{"formula": "As4CdMgPb2", "sg": "I-4", "xc": "SevenNet-l3i5 (machine-learned potential)", "C44 [GPa]": 15.25, "Poisson's ratio (Voigt–Reuss–Hill average)": 0.381, "polycrystalline P-wave velocity [km s⁻¹]": 3.383, "aggregate shear-wave velocity VS [km s⁻¹]": 1.484, "Debye temperature derived from elastic moduli [K]": 159.7}
{"formula": "Ag2I4Se", "sg": "I4/m", "xc": "MACE-MPA-0 (machine-learned potential)", "C44 [GPa]": 5.18, "Poisson's ratio (Voigt–Reuss–Hill average)": 0.139, "polycrystalline P-wave velocity [km s⁻¹]": 1.583, "aggregate shear-wave velocity VS [km s⁻¹]": 1.025, "Debye temperature derived from elastic moduli [K]": 98.67}
{"formula": "Cd2GaZr", "sg": "I4/mmm", "xc": "DFT-HSE06", "C44 [GPa]": 29.08}
{"formula": "AlCu2Ni", "sg": "I-4m2", "xc": "EAM (force field)", "C44 [GPa]": 47.26, "Poisson's ratio (Voigt–Reuss–Hill average)": 0.367, "polycrystalline P-wave velocity [km s⁻¹]": 3.916, "aggregate shear-wave velocity VS [km s⁻¹]": 1.793, "Debye temperature derived from elastic moduli [K]": 256.2}